First-principles data

| crystal | space group | system | theory | remark | result |
|---|---|---|---|---|---|
| LaAuO3 | Pbcm, no. 57 | negative charge carriers (e⁻) | r2SCAN + spin-orbit coupling | - | largest ratio of power factor to scattering time at 300 K 9.7 ×10¹⁰ W/(m K² s); largest ratio of power factor to scattering time at 600 K 18 ×10¹⁰ W/(m K² s); largest ratio of power factor to scattering time at 900 K 26 ×10¹⁰ W/(m K² s) |
| Ga2Se2S | Cc, no. 9 | mobile holes (h⁺) | HSE06 + spin-orbit coupling | - | maximum power factor per unit relaxation time (PF/τ) for Seebeck magnitudes ≥ 100 μV/K at 300 K 5.6 ×10¹⁰ W/(m K² s) |
| LaLuO3 | R-3, no. 148 | negative charge carriers (e⁻) | HSE06 + spin-orbit coupling | - | maximum power factor per unit relaxation time (PF/τ) for Seebeck magnitudes ≥ 100 μV/K at 300 K 3.0 ×10¹⁰ W/(m K² s); maximum power factor per unit relaxation time (PF/τ) for Seebeck magnitudes ≥ 100 μV/K at 600 K 15 ×10¹⁰ W/(m K² s) |
| Sr2Mg(BO3)2 | C2/m | electrons | r2SCAN + spin-orbit coupling | - | largest ratio of power factor to scattering time at 300 K 3.5 ×10¹⁰ W/(m K² s); largest ratio of power factor to scattering time at 600 K 12 ×10¹⁰ W/(m K² s); largest ratio of power factor to scattering time at 900 K 25 ×10¹⁰ W/(m K² s) |
| RbInW2O8 | P-3m1, no. 164 | mobile holes (h⁺) | r2SCAN + spin-orbit coupling | - | largest ratio of power factor to scattering time at 300 K 20 ×10¹⁰ W/(m K² s); largest ratio of power factor to scattering time at 600 K 25 ×10¹⁰ W/(m K² s); largest ratio of power factor to scattering time at 900 K 25 ×10¹⁰ W/(m K² s) |
| CaCuScSeS2 | Cmcm | electrons | r2SCAN + spin-orbit coupling | The undoped crystal's own electrons and holes change the coefficient by 10 μV/K or more up to 10¹⁸ per cm³ at 900 K, and the second set's often at heavier doping and lower temperature too. Those values hang on the gap, and on giving electrons and holes the same relaxation time. r2SCAN usually makes a gap too narrow. HSE06 gives these bands a gap of 1.64 eV | largest ratio of power factor to scattering time at 300 K 6.3 ×10¹⁰ W/(m K² s); largest ratio of power factor to scattering time at 600 K 19 ×10¹⁰ W/(m K² s); largest ratio of power factor to scattering time at 900 K 32 ×10¹⁰ W/(m K² s) |
| BaAg2GeSe2S2 | C2, no. 5 | mobile holes (h⁺) | r2SCAN + spin-orbit coupling | The undoped crystal's own electrons and holes change the coefficient by 10 μV/K or more up to 10¹⁸ per cm³ at 900 K, and the second set's often at heavier doping and lower temperature too. Those values hang on the gap, and on giving electrons and holes the same relaxation time. r2SCAN usually makes a gap too narrow. HSE06 gives these bands a gap of 1.29 eV | largest ratio of power factor to scattering time at 300 K 2.8 ×10¹⁰ W/(m K² s); largest ratio of power factor to scattering time at 600 K 7.8 ×10¹⁰ W/(m K² s); largest ratio of power factor to scattering time at 900 K 14 ×10¹⁰ W/(m K² s) |
| Ag2GaAlO4 | P-3m1 | electrons | r2SCAN + spin-orbit coupling | - | largest ratio of power factor to scattering time at 300 K 3.0 ×10¹⁰ W/(m K² s); largest ratio of power factor to scattering time at 600 K 8.4 ×10¹⁰ W/(m K² s); largest ratio of power factor to scattering time at 900 K 14 ×10¹⁰ W/(m K² s) |
| Sr5OS4 | I4 | electrons | HSE06 + spin-orbit coupling | - | largest ratio of power factor to scattering time at 300 K 11 ×10¹⁰ W/(m K² s); largest ratio of power factor to scattering time at 600 K 27 ×10¹⁰ W/(m K² s); largest ratio of power factor to scattering time at 900 K 44 ×10¹⁰ W/(m K² s) |
| ordered SiSe1.5S0.5 | Cm, no. 8 | mobile holes (h⁺) | HSE06 + spin-orbit coupling | - | largest ratio of power factor to scattering time at 300 K 11 ×10¹⁰ W/(m K² s); largest ratio of power factor to scattering time at 600 K 23 ×10¹⁰ W/(m K² s); largest ratio of power factor to scattering time at 900 K 30 ×10¹⁰ W/(m K² s) |
| Cu3VTe3Se | R3m | holes | r2SCAN + spin-orbit coupling | The undoped crystal's own electrons and holes change the coefficient by 10 μV/K or more up to 10¹⁸ per cm³ at 600 K and up to 10¹⁹ at 900 K, and the second set's often at heavier doping and lower temperature too. Those values hang on the gap, and on giving electrons and holes the same relaxation time. r2SCAN usually makes a gap too narrow. HSE06 gives these bands a gap of 1.03 eV | maximum power factor per unit relaxation time (PF/τ) for Seebeck magnitudes ≥ 100 μV/K at 300 K 2.6 ×10¹⁰ W/(m K² s); maximum power factor per unit relaxation time (PF/τ) for Seebeck magnitudes ≥ 100 μV/K at 600 K 23 ×10¹⁰ W/(m K² s) |
| Ba3AsN | C2/m, no. 12 | negative charge carriers (e⁻) | r2SCAN + spin-orbit coupling | - | maximum power factor per unit relaxation time (PF/τ) for Seebeck magnitudes ≥ 100 μV/K at 300 K 7.9 ×10¹⁰ W/(m K² s) |